According to HSE06 on r²SCAN geometries, a Zn atom (bonded to 4 O; to 5 O without the defect; 2.55 Å from the defect) at an O vacancy (charge 0; the missing O was bonded to 2 In and 2 Zn; nearest metals In at 1.7 Å, In at 2.0 Å, Zn at 2.1 Å, Zn at 2.5 Å and In at 3.6 Å) in amorphous In-Zn oxide (In:Zn = 1:1) (remark: such values missed their lab check; a learned potential made the glass) has a quadrupole coupling C_Q of ⁶⁷Zn of 18.8 MHz.
According to LAK on r²SCAN geometries, a Zn atom (bonded to 4 O; 3.97 Å from the defect) at an O vacancy (charge +2; the missing O was bonded to 3 In and 1 Zn; nearest metals Zn at 2.1 Å, In at 2.4 Å, In at 2.5 Å, In at 3.0 Å and Zn at 3.7 Å) in amorphous In-Zn-O with In:Zn = 2:1 (remark: such values missed their lab check; a learned potential made the glass; includes a lasting rearrangement of the glass) has a quadrupole coupling C_Q of ⁶⁷Zn of 24.4 MHz.
At the LAK on r²SCAN geometries level, a Zn atom (bonded to 3 O and 1 H; to 4 O without the defect; 1.62 Å from the defect) at interstitial H (charge -1; as H on metal; nearest metals Zn at 1.6 Å, Zn at 1.6 Å, Zn at 2.8 Å, Zn at 2.9 Å and Zn at 3.2 Å) in amorphous Ga-Zn-O with Ga:Zn = 1:5 (remark: such values missed their lab check; a learned potential made the glass; usually not the lowest form at this charge; includes a lasting rearrangement of the glass) shows a quadrupole coupling C_Q of ⁶⁷Zn of 12.4 MHz.
At the r²SCAN level, a Zn atom (bonded to 3 O; to 4 O without the defect; 1.63 Å from the defect) at an O vacancy (charge 0; the missing O was bonded to 2 In and 1 Zn; nearest metals Zn at 1.6 Å, In at 1.7 Å, In at 1.8 Å, In at 3.3 Å and Zn at 3.6 Å) in amorphous In-Zn oxide (In:Zn = 1:2) (remark: such values missed their lab check; a learned potential made the glass) shows a quadrupole coupling C_Q of ⁶⁷Zn of -10.1 MHz and a field-gradient asymmetry η of 0.64.
At the HSE06 on r²SCAN geometries level, a Zn atom (bonded to 4 O; 3.95 Å from the defect) at interstitial H (charge -1; as H on metal; nearest metals Zn at 1.7 Å, Zn at 1.8 Å, Zn at 2.7 Å, Zn at 3.0 Å and Zn at 3.3 Å) in amorphous Ga-Zn-O with Ga:Zn = 1:2 (remark: such values missed their lab check; a learned potential made the glass; usually not the lowest form at this charge; includes a lasting rearrangement of the glass) shows a quadrupole coupling C_Q of ⁶⁷Zn of -39.1 MHz.
At the r²SCAN level, a Zn atom (neighbours O at 1.95, 1.96 and 2.04 Å; H at 1.68 Å; nearest metal Zn at 2.97 Å; 1.68 Å from the defect) at an O vacancy holding two H (charge +2; as one H on metal and a hydroxyl; the missing O was bonded to 2 In and 2 Zn; nearest metals Zn at 1.8 Å, In at 2.4 Å, In at 2.4 Å, Zn at 2.8 Å and Zn at 3.6 Å) in amorphous In-Zn-O with In:Zn = 1:5 (remark: such values missed their lab check; a learned potential made the glass) shows a quadrupole coupling C_Q of ⁶⁷Zn of 15.3 MHz and a field-gradient asymmetry η of 0.52.
At the r²SCAN level, a Zn atom (bonded to 4 O at 1.89 to 2.09 Å) in In-Ga-Zn oxide (amorphous, 3:1:1 metal atomic ratio) (quenched sample no. 6, free of defects) (remark: such values missed their lab check; a learned potential made the glass) shows a quadrupole coupling C_Q of ⁶⁷Zn of -25.4 MHz and a field-gradient asymmetry η of 0.20.
According to HSE06 on r²SCAN geometries, a Zn atom (bonded to 4 O; 2.86 Å from the defect) at interstitial H (charge +1; as a hydroxyl; nearest metals Ga at 2.3 Å, Ga at 2.6 Å, In at 2.8 Å, Zn at 2.9 Å and In at 3.0 Å) in amorphous InGaZnO4 (cooled at 3 K/ps) (remark: such values missed their lab check; a learned potential made the glass; includes a lasting rearrangement of the glass) has a quadrupole coupling C_Q of ⁶⁷Zn of 34.6 MHz.
At the r²SCAN level, a Zn atom (with a share of the trapped electrons; neighbours O at 1.97, 2.03 and 2.09 Å; nearest metal Ga at 2.43 Å; 1.87 Å from the defect) at an O vacancy with one H 2.8 Å away (charge -1; as H on metal; the missing O was bonded to 2 Ga and 1 Zn; the metals nearest to the vacant site are Ga at 1.5 Å, Zn at 1.9 Å, Ga at 2.1 Å, Zn at 3.3 Å and Ga at 3.4 Å) in amorphous Ga-Zn-O with Ga:Zn = 1:1 (remark: such values missed their lab check; a learned potential made the glass; metals trap two of the electrons) shows a quadrupole coupling C_Q of ⁶⁷Zn of -21.4 MHz and a field-gradient asymmetry η of 0.83.
According to LAK on r²SCAN geometries, a Zn atom (with a share of the trapped electrons; neighbours O at 1.96, 2.04 and 2.07 Å; nearest metal Zn at 2.36 Å; 3.18 Å from the defect) at interstitial H (charge -1; as a hydroxyl; nearest metals Zn at 2.3 Å, In at 2.5 Å, Ga at 2.8 Å, In at 3.0 Å and Zn at 3.2 Å) in amorphous In-Ga-Zn oxide (In:Ga:Zn = 5:1:6) (remark: such values missed their lab check; a learned potential made the glass; it may ionize in a larger cell; metals trap two of the electrons, and in HSE06 such forms are almost never as stable as charge +1; includes a lasting rearrangement of the glass) has a quadrupole coupling C_Q of ⁶⁷Zn of -20.4 MHz and a field-gradient asymmetry η of 0.52.
At the LAK on r²SCAN geometries level, a Zn atom (bonded to 4 O; 3.38 Å from the defect) at an O vacancy (charge 0; the missing O was bonded to 1 Ga and 3 Zn; nearest metals Ga at 1.6 Å, Zn at 1.7 Å, Zn at 1.9 Å, Zn at 2.4 Å and Zn at 3.4 Å) in In-Ga-Zn oxide (amorphous, 2:1:3 metal atomic ratio) (remark: such values missed their lab check; a learned potential made the glass) shows a quadrupole coupling C_Q of ⁶⁷Zn of 14.6 MHz.
At the HSE06 on r²SCAN geometries level, a Zn atom (bonded to 4 O at 1.94 to 2.06 Å) in In-Ga-Zn oxide (amorphous, 1:3:6 metal atomic ratio) (quenched sample no. 6, free of defects) (remark: such values missed their lab check; a learned potential made the glass) shows a quadrupole coupling C_Q of ⁶⁷Zn of 26.8 MHz.
According to r²SCAN, a Zn atom (bonded to 5 O; to 4 O without the defect; 3.10 Å from the defect) at interstitial H (charge +1; as a hydroxyl; nearest metals Ga at 2.4 Å, In at 2.7 Å, Ga at 3.0 Å, Zn at 3.1 Å and Ga at 3.4 Å) in In-Ga-Zn oxide (amorphous, 1:4:1 metal atomic ratio) (remark: such values missed their lab check; a learned potential made the glass; the sign means little, as η is near 1) has a quadrupole coupling C_Q of ⁶⁷Zn of 29.1 MHz and a field-gradient asymmetry η of 0.90.
According to HSE06 on r²SCAN geometries, a Zn atom (bonded to 4 O; 3.27 Å from the defect) at interstitial H (charge +1; as a hydroxyl; nearest metals Zn at 2.3 Å, Zn at 2.4 Å, In at 2.6 Å, In at 2.8 Å and In at 2.9 Å) in amorphous In-Zn oxide (In:Zn = 1:3) (remark: such values missed their lab check; a learned potential made the glass) has a quadrupole coupling C_Q of ⁶⁷Zn of 13.5 MHz.
At the HSE06 on r²SCAN geometries level, a Zn atom (bonded to 4 O at 1.89 to 2.09 Å) in In-Ga-Zn oxide (amorphous, 1:1:2 metal atomic ratio) (quenched sample no. 7, free of defects) (remark: such values missed their lab check; a learned potential made the glass) shows a quadrupole coupling C_Q of ⁶⁷Zn of 30.6 MHz.
According to HSE06 on r²SCAN geometries, a Zn atom (bonded to 4 O; 2.65 Å from the defect) at an O vacancy (charge 0; the missing O was bonded to 2 In and 2 Zn; nearest metals In at 1.6 Å, Zn at 1.9 Å, In at 2.2 Å, Zn at 2.7 Å and In at 3.8 Å) in amorphous In-Zn-O with In:Zn = 5:1 (remark: such values missed their lab check; a learned potential made the glass; it may ionize in a larger cell) has a quadrupole coupling C_Q of ⁶⁷Zn of 37.2 MHz.
At the r²SCAN level, a Zn atom (bonded to 4 O; 3.42 Å from the defect) at an O vacancy (charge 0; the missing O was bonded to 3 Ga; nearest metals Ga at 1.4 Å, Ga at 1.6 Å, Ga at 2.0 Å, Zn at 3.4 Å and Ga at 3.5 Å) in amorphous Ga-Zn oxide (Ga:Zn = 2:1) (remark: such values missed their lab check; a learned potential made the glass; the sign means little, as η is near 1) shows a quadrupole coupling C_Q of ⁶⁷Zn of -19.5 MHz and a field-gradient asymmetry η of 0.94.
According to LAK on r²SCAN geometries, a Zn atom (bonded to 4 O; to 6 O without the defect; 2.75 Å from the defect) at an O vacancy holding one H (charge +1; as H on metal; the missing O was bonded to 3 Ga and 1 Zn; nearest metals Ga at 1.7 Å, Ga at 2.1 Å, Ga at 2.3 Å, Zn at 2.8 Å and Ga at 3.5 Å) in amorphous Ga-Zn-O with Ga:Zn = 5:1 (remark: such values missed their lab check; a learned potential made the glass) has a quadrupole coupling C_Q of ⁶⁷Zn of 28.9 MHz.
According to r²SCAN, a Zn atom (bonded to 4 O; 2.63 Å from the defect) at interstitial H (charge -1; as a hydroxyl; nearest metals Zn at 2.6 Å, Ga at 2.7 Å, In at 2.7 Å, In at 2.7 Å and Zn at 3.1 Å) in amorphous In-Ga-Zn oxide (In:Ga:Zn = 2:1:1) (remark: such values missed their lab check; a learned potential made the glass; it may ionize in a larger cell; metals trap two of the electrons, and in HSE06 such forms are almost never as stable as charge +1) has a quadrupole coupling C_Q of ⁶⁷Zn of 12.6 MHz and a field-gradient asymmetry η of 0.82.
According to HSE06 on r²SCAN geometries, a Zn atom (bonded to 5 O; to 4 O without the defect; 3.89 Å from the defect) at interstitial H (charge -1; as a hydroxyl; nearest metals Zn at 2.5 Å, Zn at 2.5 Å, Zn at 2.5 Å, Zn at 2.8 Å and Ga at 3.2 Å) in In-Ga-Zn oxide (amorphous, 1:1:4 metal atomic ratio) (remark: such values missed their lab check; a learned potential made the glass; it may ionize in a larger cell; metals trap two of the electrons, and in HSE06 such forms are almost never as stable as charge +1) has a quadrupole coupling C_Q of ⁶⁷Zn of -16.7 MHz.